{"compound": "splitting of Al(CH3)3* into Al(CH3)2* and CH3* on the aluminum-terminated (110) face of Al3Ta already carrying 15.1 adsorbed fluorine atoms per square nanometer", "system": "1.4 nm² cell", "method": "harmonic transition-state theory on RPBE//rev-vdW-DF2", "remark": "the layer has a lower arrangement that the search missed; the surface itself rearranges; counts from the reactant's rearranged layer; the top may be too high, as its layer is in a higher form than the reactant's; the search may have missed a lower arrangement of the layer; may include a further rebuilding of the surface; the path may rise further; any barrier to entering the layer is left out; only an estimate, as no saddle converged; may be too fast, as any rise to the separated fragments isn't counted", "log10 γ (reaction probability per gas-phase collision with the surface, no blocking by the layer, 300 °C)": -9.1}
{"compound": "aqueous oxidation of the Si-Si bond of Si(OH)-Si at a corner of a ten-atom cage cut from silicon and capped with H, as on a (111) face (a cluster model of silicon) by H2O2 with F⁻", "system": "3 further explicit waters, etchant at 1 mol/L, its parts already together, multistep oxidation", "method": "ωB97M-V/SMD//B3LYP-D4", "remark": "this method missed its lab check; in ωB97M-V/SMD it lies below a neighboring minimum, so is no barrier from that side", "activation free energy ΔG‡ from the isolated reactants to TS1 at 25 °C (H transfer with formation of the Si-O bond) [kJ mol⁻¹]": 54.0}
{"compound": "Co_i in amorphous Y2O3", "system": "charge +3, Fermi level at mid-gap, mean over cells' lowest sites", "method": "PBEsol on r2SCAN geometries", "remark": "not checked against measurements; a learned potential made the glass; the glass settled further in some cells", "solution energy relative to bulk Co [eV]": 2.48, "E_sol vs. isolated Co atom [eV]": -3.34}
{"compound": "α-cristobalite SiO2(101) with a single-silanol density of 4.9 nm⁻²", "system": "reaction Ga-O-H* + ZnEt2 → Ga-O-ZnEt* + C2H6 (next cycle's ligand exchange; following O-H* + GaMe3 → O-GaMe2* + CH4 and then O-GaMe2* + H2O → O-GaMe(OH)* + CH4 and then O-GaMe(OH)* + H2O → O-Ga(OH)2* + CH4; the grafted Ga is bonded to one O and one OH of the surface), 1.63 nm² cell", "method": "HSE06-D3(BJ)//r2SCAN+rVV10", "remark": "the starting surface has a lower form", "lowest unoccupied eigenvalue of the final-state slab (E_vac = 0, any gas-phase product removed) [eV]": -1.53}
{"compound": "AlN(0001) slab with three F adatoms per four first-layer Al atoms", "system": "surface Al atom (bonded to 3 N and F; 1.8 Å below the adsorbate-free surface's top heavy atom) beside intact adsorbed HF, coverage 1.00 per nm²", "method": "r2SCAN ΔSCF on r2SCAN+rVV10 geometries", "remark": "its lab check passed, but had no case like this; the slab has an unscreened polarization field; partly dissociated, with a bond stretched by over 18%; the slab's own field lowers the top's lines by roughly 0.55 eV against the substrate's; its calibration, in a metal, may not carry over; a bond of the surface opens", "Al 2p3/2 binding energy (referenced to the vacuum level of the adsorbate-free surface, calibrated to one measured line) [eV]": 81.02}
{"compound": "transition state in the aqueous cleavage of the Si-O bond of Si(GeH3)3-OH (a cluster model of SiGe) by H3PO4", "system": "3 further explicit waters, etchant at 1 mol/L, direct path with no adduct; at this point: Si-O forms, Si-O breaks and H transfer", "method": "ωB97M-V/SMD//B3LYP-D4", "Wiberg bond index of the Si–O bond to the leaving group": 0.50, "intrinsic atomic orbital (IAO) charge on the Si center [e]": 0.57, "intrinsic atomic orbital (IAO) charge of the departing oxygen [e]": -0.80, "Wiberg bond order (WBO) of the forming silicon–oxygen bond": 0.23}
{"compound": "Au at the Σ7 (321)[-111] symmetric tilt grain boundary in bcc Mo", "system": "one solute atom per 0.93 nm²", "method": "r2SCAN meta-GGA", "remark": "not checked against measurements", "solute energy at the most stable free-surface site on either side of the fracture, relative to substitutional solution in bulk Mo (negative = segregates) [eV]": -2.20}
{"compound": "interstitial O near the interface of amorphous HfO2 on amorphous In3GaZn2O8", "system": "1.0 Å into the amorphous HfO2 from interface 1, bonded to 2 Hf + 1 O + 1 Zn at charge +2, bonded to 1 Hf + 1 In + 1 Zn at charge -2", "method": "HSE06 hybrid DFT", "remark": "one site in one model; includes a wider rearrangement of the stack; the defect moves or rebonds away from this site; not converged with the cell's size; this method missed its lab check", "effective correlation energy U_eff at charge state +1 [eV]": 0.87}
{"compound": "amorphous ternary oxide containing indium and zinc in a mole ratio of 2 to 1", "system": "O atom (bonded to 4 In; 3.44 Å from the defect) at an O vacancy holding one H (charge -1; as H on metal; the missing O was bonded to 3 In; nearest metals In at 1.9 Å, In at 2.0 Å, In at 2.7 Å, Zn at 3.0 Å and Zn at 3.1 Å)", "method": "r2SCAN meta-GGA", "remark": "such values missed their lab check; a learned potential made the glass; it may ionize in a larger cell; metals trap two of the electrons, and in HSE06 such forms are almost never as stable as charge +1", "nuclear quadrupole coupling constant C_Q of ¹⁷O [MHz]": -1.64, "asymmetry parameter η of the electric field gradient tensor": 0.18}
{"compound": "amorphous ternary oxide containing indium and gallium in a mole ratio of 3 to 1", "system": "O atom (bonded to 3 In; 2.44 Å from the defect) at interstitial H (charge +1; as a hydroxyl; nearest metals Ga at 2.4 Å, In at 2.6 Å, In at 2.7 Å, In at 3.4 Å and In at 3.6 Å)", "method": "HSE06 on r2SCAN geometries", "remark": "such values missed their lab check; a learned potential made the glass", "nuclear quadrupole coupling constant C_Q of ¹⁷O [MHz]": 4.72}
{"compound": "adsorbed cyclo-C(CH3)CH2CH2CH2CH on the (100) surface of iridium", "method": "optB88-vdW//rev-vdW-DF2", "remark": "the same calculation in rev-vdW-DF2 missed its lab check on binding energies", "adsorption free energy in the harmonic approximation at 200 °C and 10 Pa [eV]": -0.42, "adsorption free energy in the harmonic approximation at 300 °C and 10 Pa [eV]": -0.13, "adsorption free energy in the harmonic approximation at 400 °C and 10 Pa [eV]": 0.16}
{"compound": "thermal ALD of TiSi2 films on a (021)-oriented, Si-terminated C49-TiSi2 substrate (axes a < c < b) by successive exposures to TiF4 and SiH3CH3", "system": "doses: 10 Pa for 2 s then 100 Pa for 10 s, with 5 s purges", "method": "a mean-field microkinetic model on r2SCAN+rVV10//rev-vdW-DF2 (worse than guessing on published processes)", "remark": "this model missed its lab check; some by-products' volatility is assumed; saturation is unsure, as dense layers rebuild the surface; no growth of TiSi2, with solid TiC favoured; that may be false, as this functional puts deposition too far uphill", "net growth per cycle of silicon at a deposition temperature of 200 °C [atoms/nm²]": 0.0057, "net growth per cycle of titanium at a deposition temperature of 200 °C [atoms/nm²]": 0.0057}
{"compound": "amorphous ternary oxide containing gallium and zinc in a mole ratio of 1 to 5", "system": "O atom (bonded to 1 Ga and 2 Zn; 2.92 Å from the defect) at an O vacancy holding two H (charge 0; as two H on metals; the missing O was bonded to 4 Zn; nearest metals Zn at 1.6 Å, Zn at 2.1 Å, Zn at 2.1 Å, Zn at 2.7 Å and Zn at 3.5 Å)", "method": "LAK on r2SCAN geometries", "remark": "such values missed their lab check; a learned potential made the glass; includes a lasting rearrangement of the glass", "nuclear quadrupole coupling constant C_Q of ¹⁷O [MHz]": 5.32}
{"compound": "aq. HO2⁻ oxidation of In(OH)2(H2O)-PH2 (In-P bond, cluster model for InP)", "system": "3 further explicit waters, etchant at 1 mol/L, multistep oxidation", "method": "PBE0-D3(BJ)/SMD//B3LYP-D4", "remark": "this method missed its lab check; includes the metal's uptake of water; the metal may hold too few waters", "TS3 free energy vs. free reactants (H transfer with In-P bond rupture, 25 °C) [kJ mol⁻¹]": -304.6}
{"compound": "(0001)-oriented β-Si3N4 with surface concentrations of 6.0 × 10¹⁴ NH2/cm² and 6.0 × 10¹⁴ NH/cm²", "system": "N atom (in C2H10N3Si; bonded to 2 H and N) of the adsorbed product of the step N-SiH(NMe2)2* + N2H4 → N-SiH(NMe2)(NHNH2)* + HNMe2 (earlier: SiH(NMe2)3 binds at N-H and loses NMe2 as HNMe2), coverage 0.67 per nm²", "method": "r2SCAN on r2SCAN+rVV10 geometries", "remark": "the product may have lower forms", "ground-state Bader charge of N [e]": -0.82, "Bader charge of N with the core hole (hole charge included) [e]": -0.96, "extra electrons in the adsorbate's Bader volumes with the core hole relative to the ground state (overestimate of charge transfer)": 0.11}
{"compound": "aluminum arsenide (AlAs)", "space_group": "F-43m", "system": "in shear on (001) along [100], other stresses relaxed", "method": "r2SCAN meta-GGA", "remark": "not checked against measurements", "engineering shear strain γ at the ideal shear strength [%]": 31.5}
{"compound": "adsorbate-free cubic-phase TaN(100) with structural distortion", "system": "surface Ta atom (bonded to 5 N and H, and to C of the adsorbate; 0.6 Å below the adsorbate-free surface's top heavy atom) beside intact adsorbed AlMe2(OiPr), coverage 0.65 per nm²", "method": "RPBE ΔSCF on r2SCAN+rVV10 geometries", "remark": "its lab check passed, but had no case like this; the thin slab distorts; the surface is metastable, as it has a lower form; the slab is probably too thin, so it may be 0.4 eV off; its calibration, in a metal, may not carry over", "Ta 4f7/2 binding energy (referenced to the Fermi level, calibrated to one measured line) [eV]": 23.74}
{"compound": "F-terminated bixbyite In2O3(111) (3.4 F nm⁻²)", "system": "ligand transfer F* + Zn(CH3)2 → CH3* + ZnF(CH3), which hands CH3 to a top In atom (originally bonded to 3 O and 3 F), 1.78 nm² cell", "method": "transition-state theory on r2SCAN+rVV10", "remark": "this method missed its lab check on barriers; a higher saddle may lie on the way; the barrier may be largely the molecule's release from another site; the products lie above the transition state; the reagent may bind far more strongly at the surface's O", "lg(k/s⁻¹) at 150 °C, reactant already adsorbed": -0.8, "lg(k/s⁻¹) at 250 °C, reactant already adsorbed": 1.8, "lg(k/s⁻¹) at 350 °C, reactant already adsorbed": 3.5}
{"compound": "vanadium aluminum carbide (V2AlC)", "space_group": "P63/mmc", "system": "N(i), most stable site, N next to 3 Al and 2 V, N taken from N2 gas", "method": "r2SCAN meta-GGA", "remark": "not checked against measurements", "dissolution energy neglecting zero-point vibrations [eV]": -0.79, "ZPE-corrected solution energy [eV]": -0.75}
{"compound": "regular Si-Si bond with added 2 F near the interface of SiO2 on relaxed Si0.5Ge0.5(001)", "system": "0.7 Å into the Si0.5Ge0.5 from interface 2", "method": "HSE06 hybrid DFT", "remark": "one site in one model; one charge is only metastable; this method missed its lab check", "thermodynamic charge transition level ε(+2/0) referenced to the Si0.5Ge0.5 valence band maximum [eV]": -0.74}
{"compound": "adsorbed cyclo-CH2CHCHCH2CHCHCHCH on the (100) surface of rhodium", "method": "detailed balance with unit sticking on rev-vdW-DF2", "remark": "this method missed its lab check on binding energies", "log10 k_des (s⁻¹) at 200 °C": -20.9, "log10 k_des (s⁻¹) at 300 °C": -13.9, "log10 k_des (s⁻¹) at 400 °C": -9.1}
{"compound": "SnS-structured monolayer SnSiSeTe with Si and Se uppermost and Sn and Te lowermost", "system": "relaxed from a polar start", "method": "DFT (PBEsol)", "remark": "not checked against measurements; another form is lower than the polar one", "valence band maximum with respect to the top-surface vacuum level [eV]": -4.636, "energy of the conduction band bottom with the top-side vacuum level set to zero [eV]": -4.113}
{"compound": "amorphous ternary oxide containing gallium and zinc in a mole ratio of 2 to 1", "system": "Zn atom (bonded to 4 O; 3.27 Å from the defect) at an O vacancy (charge 0; the missing O was bonded to 3 Ga; nearest metals Ga at 1.4 Å, Ga at 2.2 Å, Ga at 2.8 Å, Zn at 3.3 Å and Ga at 3.3 Å)", "method": "HSE06 on r2SCAN geometries", "remark": "such values missed their lab check; a learned potential made the glass", "⁶⁷Zn NMR quadrupolar coupling parameter C_Q [MHz]": 25.9}
{"compound": "diamond-cubic germanium", "system": "Cd(Ge), at the measured lattice, charge -1, spin 1/2, about Cs symmetry, nucleus: Ge with 4 Ge at 2.45 Å, 3.93 Å from the atom with the most spin, mean of 2 alike", "method": "HSE06 hybrid DFT", "remark": "probably depends on the cell's size; sensitive to the k-mesh; the isotropic part lacks core polarization", "⁷³Ge principal hyperfine coupling constant of smallest magnitude [MHz]": -1.82, "intermediate-magnitude principal value of the ⁷³Ge hyperfine tensor [MHz]": -2.01, "principal component of A(⁷³Ge) with the largest absolute value [MHz]": -8.62}
{"compound": "bare rutile TiO2(110)", "system": "ordered monolayer of the sulfonic acid C4H10O3S (R-SO3H → RSO3* + H*, R = butyl, H* on a surface anion), 2.61 molecules per nm², 1 per cell", "method": "rev-vdW-DF2", "remark": "this kind of calculation missed its lab check; sensitive to the slab's thickness", "z_max(molecules) − z_max(uncoated surface), excluding H atoms [angstrom]": 3.1}
{"compound": "non-crystalline In–Ga–Zn oxide with [In]:[Ga]:[Zn] = 2:1:3", "system": "O atom (bonded to 1 In, 1 Ga and 2 Zn; to 1 In, 1 Ga and 1 Zn without the defect; 2.73 Å from the defect) at interstitial H (charge -1; as H on metal; nearest metals Ga at 1.6 Å, Zn at 1.9 Å, Zn at 3.1 Å, In at 3.2 Å and In at 3.3 Å)", "method": "r2SCAN meta-GGA", "remark": "such values missed their lab check; a learned potential made the glass; usually not the lowest form at this charge; includes a lasting rearrangement of the glass", "nuclear quadrupole coupling constant C_Q of ¹⁷O [MHz]": -2.54, "asymmetry parameter η of the electric field gradient tensor": 0.88}
{"compound": "alpha-aluminium oxide", "system": "La(Al)–Zr(Al), charge +2, spin 1/2, about C1 symmetry, nucleus: O with 4 Al at 1.83 to 1.97 Å, 2.73 Å from the atom with the most spin", "method": "HSE06 hybrid DFT", "¹⁷O A-tensor eigenvalue of smallest magnitude [MHz]": 0.66, "intermediate-magnitude principal value of the ¹⁷O hyperfine tensor [MHz]": 0.70, "¹⁷O HFC principal value A_ii (greatest in magnitude) [MHz]": -13.9, "core-polarization contribution to the ¹⁷O isotropic hyperfine coupling constant [MHz]": 3.84}
{"compound": "Be-for-W substitution in amorphous WN", "system": "mean over sites", "method": "PBEsol on r2SCAN geometries", "remark": "not checked against measurements; a learned potential made the glass; some hops differ from the host atom's; only 1 site gave a value; sites were chosen for an easy hop of the host's atom", "dopant–vacancy pair binding energy, adjacent W vacancy, positive if attractive [eV]": 1.09}
{"compound": "o-phase Hf0.5Zr0.5O2(100) on an amorphous SiO2 layer", "system": "O atom (bonded to 2 Hf at 2.06 to 2.59 Å and 2 Zr at 2.07 to 2.15 Å; 2.8 Å from the defect's centre; 2.9 Å into the orthorhombic Hf0.5Zr0.5O2 from the interface) at an O vacancy (charge +1; spin moment 1 μB; 4.5 Å into the orthorhombic Hf0.5Zr0.5O2 from the interface) in a stack", "method": "r2SCAN ΔSCF on HSE06 geometries", "remark": "atoms' shifts narrowly missed their lab check; one small model of the interface; the alloy is an ordered stand-in; the mean of any spin-split line", "O 1s core-level binding energy shift, referenced to the mean line inside orthorhombic Hf0.5Zr0.5O2 without the defect [eV]": 0.31}
{"compound": "the transition state of the gas-phase protolysis Hf(N(CH3)2)4 + CH3OH → Hf(N(CH3)2)3(CH3O) + HN(CH3)2", "system": "singlet path", "method": "ωB97X-D3(BJ)", "magnitude of ν_imag [cm⁻¹]": 255, "sum of Hirshfeld charges on the atoms of the first reactant [e]": -0.04}
{"compound": "Hf0.5Zr0.5O2-on-SiO2 dielectric stack on the (001) surface of silicon", "system": "O atom (bonded to 1 Si at 1.61 Å and 1 Zr at 1.98 Å with an angle of 145°; 4.9 Å from the defect's centre; 0.4 Å into the amorphous SiO2 from the SiO2/Hf0.5Zr0.5O2 interface nearest the channel's lower face) at interstitial H (charge -1; 2.2 Å into the amorphous SiO2 from the SiO2/Hf0.5Zr0.5O2 interface nearest the channel's lower face) in a stack", "method": "HSE06 hybrid DFT", "remark": "one small model of the interface", "q_IAO(O) in the ground state [e]": -0.87}
{"compound": "bare TiN(100)", "system": "surface Ti atom (bonded to 5 N, and to Cl of the adsorbate; level with the adsorbate-free surface's top heavy atom; one of 2 alike) beside the adsorbed product of the step TiCl4 → TiCl3* + Cl*, coverage 0.86 per nm²", "method": "PBEsol ΔSCF on r2SCAN+rVV10 geometries", "remark": "its lab check passed, but had no case like this; not fully relaxed in its magnetic state; its calibration, in a metal, may not carry over; the product may have lower forms", "Ti 2p3/2 binding energy (referenced to the Fermi level, calibrated to one measured line) [eV]": 454.85}